Calculated properties

compound; case; functional; remark; thermochemical threshold E_th(0 K) [eV]
the gas-phase dissociative ionization e⁻ + SbMe → Sb⁺ + CH3 + 2 e⁻; -; ωB97M-V//ωB97X-D3(BJ); "not checked against measurements; an atom's spin-orbit lowering may be too small"; 10.70
EI fragmentation pathway RhBr + e⁻ → Rh⁺ + Br + 2e⁻ (gas phase); -; r²SCAN-D4//ωB97X-D3(BJ); "not checked against measurements; includes a large, rough spin-orbit shift; an atom's spin-orbit lowering may be too small"; 10.86
electron-induced cleavage of a free PtCl(CO)2 molecule into neutral PtCl(CO), the CO⁺ fragment ion and 2 outgoing electrons; -; r²SCAN-D4//ωB97X-D3(BJ); not checked against measurements; 15.26
the gas-phase ion-pair formation e⁻ + AlMe(acac) → Al(acac)⁺ + CH3⁻ + e⁻; acac: acetylacetonato; ωB97M-V//ωB97X-D3(BJ); not checked against measurements; 8.61
electron-attachment-induced fragmentation of vapor-phase Nb(O)H3 into NbH3⁻ and neutral O; -; B2GP-PLYP-D3(BJ)//ωB97X-D3(BJ); not checked against measurements; 6.92
the gas-phase dissociative ionization e⁻ + LuMe2 → LuMe + CH3⁺ + 2 e⁻; -; CCSD(T)//ωB97X-D3(BJ); not checked against measurements; 11.77
the gas-phase dissociative ionization e⁻ + InFI2 → InI2⁺ + F + 2 e⁻; -; PBE0-D3(BJ)//ωB97X-D3(BJ); not checked against measurements; 11.68
the gas-phase dissociative electron attachment e⁻ + SnH3 → SnH2 + H⁻; -; PBE0-D3(BJ)//ωB97X-D3(BJ); not checked against measurements; 1.45
process CuF(g) + e⁻ → Cu(g) + F⁺(g) + 2e⁻; -; ωB97M-V//ωB97X-D3(BJ); not checked against measurements; 21.64
the gas-phase ion-pair formation e⁻ + Mo(CO)5(PF3) → Mo(CO)4(PF3)⁻ + CO⁺ + e⁻; -; ωB97M-V//ωB97X-D3(BJ); not checked against measurements; 13.81
Mo(N2)⁺ + CO + 2e⁻ channel in electron ionization of gas-phase Mo(CO)(N2); -; PBE0-D3(BJ)//ωB97X-D3(BJ); "not checked against measurements; a ground state's spin is unsure"; 7.91
gas-phase dissociative ionization e⁻ + BMe2Et → BMeEt + CH3⁺ + 2 e⁻; -; B2GP-PLYP-D3(BJ)//ωB97X-D3(BJ); not checked against measurements; 14.07